transition-state theory on HSE06-D3(BJ)//r2SCAN+rVV10 (no better than guessing on published processes) run on Si0.5Ge0.5(100)-(2×1), with one Cl on each dimer atom versus amorphous SiO2 with 4.1 OH per nm², initial uptake of (tert-butyl)phosphine with no inhibitor, precursor at 10 Pa (remark: r2SCAN+rVV10 missed its lab check on sticking probabilities; first steps on ideal surfaces, not a film's selectivity; one patch of a glass that a learned potential made; the limits are for a further step that takes 1 s or no time; the slab has a lower form; this approach missed its lab check on selectivity; uptake on Cl-terminated SiGe may be too low; uptake on SiO2 may be too low) finished: log10[r_uptake(Cl-terminated SiGe)/r_uptake(SiO₂)] at 400 °C (lower bound) = 11.0, log10[r_uptake(Cl-terminated SiGe)/r_uptake(SiO₂)] at 500 °C (lower bound) = 9.8, log10[r_uptake(Cl-terminated SiGe)/r_uptake(SiO₂)] at 600 °C (lower bound) = 8.8, upper limit of log10 uptake-rate selectivity for Cl-terminated SiGe over SiO₂ at 400 °C = 13.4, upper limit of log10 uptake-rate selectivity for Cl-terminated SiGe over SiO₂ at 500 °C = 11.8, upper limit of log10 uptake-rate selectivity for Cl-terminated SiGe over SiO₂ at 600 °C = 10.6